Calculated properties

[HSE06 ΔSCF on r²SCAN+rVV10 geometries] bare anatase TiO2(101), surface Ti atom (bonded to 5 O, and to F of the adsorbate; 0.9 Å below the adsorbate-free surface's top heavy atom) beside intact adsorbed octafluorocyclobutane, coverage 0.86 per nm² (remark: its lab check passed, but had no case like this; its calibration, in a metal, may not carry over; less sure for a transition metal in a compound): Ti 2p3/2 BE (vs. E_vac of the adsorbate-free surface, one-point calibration to experiment) = 463.57 eV
[LAK ΔSCF on r²SCAN geometries] monoclinic HfO2(010) sandwiched between TiN(001) electrodes, Ti atom (bonded to 4 N at 2.00 to 2.09 Å, 1 F at 2.27 Å and 1 O at 2.29 Å; bonded to the added F; in the electrode's outer plane) at F on N's site (in the electrode's outer plane) in a stack (remark: atoms' shifts narrowly missed their lab check; one small model of the interface; the stack has a lower, rebuilt form): Fermi-level-referenced Ti 2p3/2 binding energy (calibrated with one measured line) = 454.69 eV, Ti 2p binding energy shift with respect to the average peak position within the electrode without the defect = -0.28 eV
[PBEsol ΔSCF on r²SCAN+rVV10 geometries] (111) surface of TiN with a full NH overlayer where the next nitrogen layer would lie, surface Ti atom (bonded to 5 N, and to O of the adsorbate; 1.1 Å below the adsorbate-free surface's top heavy atom; one of 3 alike) beside reacted CO2 (turned into CHNO2 (with NH from the slab, on Ti)), coverage = 1.08/nm2 (remark: its lab check passed, but had no case like this; an idealized termination; its calibration, in a metal, may not carry over; other products may be lower): Ti 2p3/2 core-level binding energy relative to EF (calibrated against one experimental peak) = 454.83 eV
[r²SCAN ΔSCF on r²SCAN+rVV10 geometries] bare C54-TiSi2(001), surface Ti atom (bonded to 8 Si, and to C of the adsorbate; level with the adsorbate-free surface's top heavy atom) beside reacted SiMe3F (split into C3H9Si (on Si and Ti) and F (on Ti)), coverage 0.64 per nm² (remark: its lab check passed, but had no case like this; the thin slab distorts; the surface is metastable, as it has a lower form; its calibration, in a metal, may not carry over; other products may be lower): Ti 2p3/2 core-level binding energy relative to EF (calibrated against one experimental peak) = 453.91 eV